At the CCSD(T)//PBE0-D3(BJ) level, the gas-phase reaction SnH3(OEt) → SnH4 + MeCHO (remark: not checked against measurements) shows a molar enthalpy of reaction, Δ_rH_m, at 298 K of 76.1 kJ mol⁻¹.

At the r2SCAN+rVV10 level, the reaction N-AlMe2* + NH3 → N-AlMe(NH2)* + CH4 (co-reactant's ligand exchange; following N-H* + AlMe3 → N-AlMe2* + CH4; the grafted Al is bonded to one N and one NH2 of the surface) on NH2/H-terminated AlN(10-10), with one NH2 per surface Al and one H per surface N (A = 0.93 nm² per surface cell) shows a d(H–C) at the TS (bond formed) of 1.50 angstrom, a d(Al–N) at the TS (bond formed) of 1.93 angstrom, a d(N–H) at the TS (bond cleaved) of 1.23 angstrom, a d(Al–C) at the TS (bond cleaved) of 2.37 angstrom and a ν_i(TS), lower bound of 1192 1/cm.